Simulation summary

Task: estimate the r²SCAN on r²SCAN+rVV10 geometries result for the adsorbed product of the step NH3 → NH2* + H* (NH3 dissociates at a bond to H) on pristine GaN (10-10) facet (coverage 1.01 per nm²) (remark: the product may have lower forms).
Answer: vacuum level with the adsorbate relative to that of the adsorbate-free surface -0.74 eV

Task: estimate the r²SCAN on r²SCAN+rVV10 geometries result for reacted Hf(NMe2)4 (turned into C8H26HfN4O (with H2O from the slab, on Ge and O)) on germanium (100) surface (2×1) whose dimers each carry one hydrogen atom and one OH group, with all the groups on the same side of the row (coverage 0.78 per nm²) (remark: other products may be lower).
Answer: vacuum level with the adsorbate relative to that of the adsorbate-free surface -0.35 eV

Task: estimate the r²SCAN on r²SCAN+rVV10 geometries result for reacted W(CO)6 (turned into C6H2NO6W (with NH2 from the slab, on Hf)) on aminated m-HfO2(001) (3.8 μ-NH2 nm⁻², 3.8 μ-OH nm⁻²) (coverage 0.95 per nm²) (remark: the surface is metastable, as it has a lower form; other products may be lower).
Answer: vacuum level with the adsorbate relative to that of the adsorbate-free surface 0.82 eV

Q: What does r²SCAN on r²SCAN+rVV10 geometries give for reacted WCl6 (split into Cl5OW (with O from the slab, on Al) and Cl (on Al)) on bare α-Al2O3(0001) (coverage 0.73 per nm²) (remark: other products may be lower)?
A: The vacuum level with the adsorbate relative to that of the adsorbate-free surface is 0.60 eV.

Q: What does r²SCAN on r²SCAN+rVV10 geometries give for the adsorbed product of the step O-H* + O-ZnEt* → (O)2Zn* + C2H6 (earlier: ZnEt2 binds at O-H and loses Et as C2H6) on amorphous InGaZnO4 with 6.9 OH per nm² (coverage 0.86 per nm²) (remark: one small patch, and a learned potential made the glass; the surface is metastable, as it has a lower form; the product may have lower forms)?
A: The vacuum level with the adsorbate relative to that of the adsorbate-free surface is 0.38 eV.

Q: What does r²SCAN on r²SCAN+rVV10 geometries give for intact adsorbed NH3 on bare Si0.5Ge0.5(100) in the p(2×2) buckled-dimer reconstruction (coverage 0.82 per nm²) (remark: one random arrangement of the alloy)?
A: The vacuum level with the adsorbate relative to that of the adsorbate-free surface is -0.78 eV.

Q: What does r²SCAN on r²SCAN+rVV10 geometries give for reacted NF3 (split into NO (with O from the slab, with no bond to the surface) and 3 × F (on Cu)) on pristine Cu2O (111) facet (coverage 0.81 per nm²) (remark: another termination may be more stable; the surface is metastable, as it has a lower form; includes a rearrangement of the slab; other products may be lower)?
A: The vacuum level with the adsorbate relative to that of the adsorbate-free surface is 0.22 eV.

Q: What does r²SCAN on r²SCAN+rVV10 geometries give for intact adsorbed OH on amorphous SiO2 bearing 4.1 OH groups per square nanometer (coverage 0.69 per nm²) (remark: one small patch, and a learned potential made the glass; the surface is metastable, as it has a lower form; a bond of the surface opens)?
A: The vacuum level with the adsorbate relative to that of the adsorbate-free surface is -0.08 eV.